Computed values

r2SCAN run on TiVC2 (space group P63/mmc) finished: E_form = -0.77 eV atom⁻¹